First-principles data

Q: What does PET-MAD-S 1.6 (machine-learned potential) give for Al₄Se₃S₂ (C2/m, #12)?
A: The volume per atom is 19.5 Å³ per atom.

Q: What does DFT (PBEsol) give for Sc6WO12 (R-3) (+3.6% shear strain between [1-100] and [0001]) (remark: without LO-TO splitting)?
A: The highest Γ-point phonon frequency is 825 1/cm.